Calculated properties

We ran r2SCAN on SnNbRu2 (I4/mmm, #139) and found that its computed band gap with spin-orbit coupling is 0.00 eV. We ran r2SCAN+rVV10 on Y5Se5S2 (C2/m) and found that its resistivity times mean free path along worst axis is 251 ×10⁻¹⁶ Ω m². When Pr2(C2O4)(HPO3)2·4H2O (P-1) is calculated with r2SCAN, the bulk modulus is 38 GPa. We ran r2SCAN+rVV10 on NpCaBa2S6 (P2_1/c, #14) and found that its electron mass (along b) is 1.5 m_e and its electron mass (along c) is 3.1 m_e. When Y2CuGe6 (Amm2) is calculated with r2SCAN, the absorption of a small sphere in water (400 to 700 nm) is 13 μm²/μm³ and the absorption of a small sphere in water (700 to 1350 nm) is 3.5 μm²/μm³. When Li2Ge3I8 (C2/m, #12) is calculated with r2SCAN+rVV10, the field gradient Vzz (Li) is 0.023 ×10²¹ V/m², the field gradient's asymmetry (Li) is 0.09, the quadrupole coupling size (Li) is 0.022 MHz and the highest NQR line (Li) is 0.011 MHz. We ran r2SCAN+rVV10 on C23H32N4 (P1, #1) and found that its elastic constant (C11) is 17.3 GPa, its elastic constant (C12) is 8.0 GPa, its elastic constant (C13) is 8.1 GPa, its elastic constant (C22) is 24.1 GPa, its elastic constant (C23) is 8.7 GPa and its elastic constant (C33) is 16.9 GPa. We ran r2SCAN on ZnCuTi4C2 (P-6m2, #187) and found that its electrons per atom (filled shells, Ti 3d) is 2.9, its band centre from the Fermi level (filled shells, Ti 3d) is -2.18 eV, its electrons per atom (filled shells, Cu 3d) is 9.7, its band centre from the Fermi level (filled shells, Cu 3d) is -3.10 eV, its electrons per atom (filled shells, Zn 3d) is 9.9 and its band centre from the Fermi level (filled shells, Zn 3d) is -6.83 eV.